Computed values

DFT (r2SCAN) run on InGaZnO4 in the amorphous state, In atom (bonded to 6 O; to 5 O without the defect; 2.91 Å from the defect) at interstitial H (charge -1; as a hydroxyl; nearest metals Zn at 2.1 Å, Ga at 2.4 Å, In at 2.5 Å, Zn at 2.6 Å and Zn at 2.7 Å) (remark: not checked against measurements; a learned potential made the glass; metals trap two of the electrons, and in HSE06 such forms are almost never as stable as charge +1; includes a lasting rearrangement of the glass; without the cell's charged background, about 0.2 eV higher per unit of positive charge; with the core hole its sign may differ) finished: initial-state In 1s binding energy relative to the average for indium in the defect-free film = 0.55 eV, In 1s BE shift (initial state only, same atom, defective minus pristine) = 0.25 eV
r2SCAN+rVV10 run on H-terminated Si(111) (one H per surface Si atom), etch step (*Si)GeF3 + HCl(g) → *SiH + GeClF3(g) (HCl breaking the last Ge-Si back bond), lateral cell size: 1.15 nm² (remark: its k-points omit Γ, so the gap may be too wide) finished: calculated energy gap E_g of the thin slab with its surface states prior to the reaction = 1.43 eV, calculated HOMO–LUMO gap of the thin slab at the transition state, including surface states = 1.43 eV, calculated electronic band gap of the thin slab model at the end of the step, including surface states, with any evolved gas removed = 1.43 eV
r2SCAN-D4/SMD//B3LYP-D4 run on HO2⁻-mediated Si–H bond oxidation of the SiGe model cluster SiH(GeH3)F–H in aqueous solution, stepwise oxidative pathway, 1 M etchant, 3 added explicit waters (remark: this method missed its lab check) finished: ΔG‡ at 25 °C (maximum rise in G from the reactants or any prior minimum) = 22.0 kJ/mol, log10 of the Eyring rate constant per bond (s⁻¹) at 25 °C and 1 M etchant = 8.9
r2SCAN+rVV10 run on amorphous SiO2 of ordinary density, built by bond switching, one Ne atom, at one cell's bottleneck, centred 2.52 Å from the nearest atom of the undisturbed glass, closest contact Ne to O 2.59 Å (remark: the glass is a bond-switching model) finished: diffusion jump length λ = 2.5 Å, maximum net displacement of a glass atom in the jump over the barrier = 0.1 Å, E_m of that single hop from its higher-energy site (coarser settings) = 0.03 eV, migration energy E_m for that individual jump from its deeper side, computed with coarser settings = 0.08 eV
rev-vdW-DF2 run on CH3I on the Co/Si-terminated (110) surface of CoSi2 (remark: this method missed its lab check on binding energies) finished: Gibbs adsorption energy within the harmonic approximation at 200 °C and 10 Pa = 0.31 eV, Gibbs adsorption energy within the harmonic approximation at 300 °C and 10 Pa = 0.53 eV, Gibbs adsorption energy within the harmonic approximation at 400 °C and 10 Pa = 0.75 eV
LAK on r2SCAN geometries run on amorphous oxide with a metal composition of In:Ga:Zn = 1:2:1, Ga atom (bonded to 5 O; 2.92 Å from the defect) at interstitial H (charge -1; as H on metal; nearest metals Zn at 1.7 Å, Ga at 1.9 Å, Zn at 2.6 Å, Ga at 2.9 Å and In at 3.0 Å) (remark: such values missed their lab check; a learned potential made the glass; usually not the lowest form at this charge; includes a lasting rearrangement of the glass) finished: ⁷¹Ga C_Q = 15.3 MHz
DFT (LDA) run on anatase-type TiO2 containing 1 oxygen vacancy and 2 Ti-site Y for every 8 formula units, most stable arrangement identified, P1 cell fully relaxed at 0 GPa, ideal anatase axis convention with a ≤ b (remark: the same calculation in r2SCAN+rVV10 missed its lab check; the anatase cell is probably only metastable; the anatase cell is partly reconstructed) finished: wavenumber of the soft transverse optical phonon polarised along a = 327 cm⁻¹, frequency of the soft mode polarized along b = 127 cm⁻¹, frequency of the soft mode polarized along c = 342 cm⁻¹, Δε_soft/ε_ion along a = 0.10, relative contribution of the soft mode to the lattice dielectric constant along b = 0.18, soft-mode fraction of the ionic dielectric constant along c = 0.11
PBE0-D3(BJ)//ωB97X-D3(BJ) run on gaseous CoO(OH), name: hydroxooxocobalt (remark: not checked against measurements; a ground state's spin is unsure) finished: IP_ad = 10.34 eV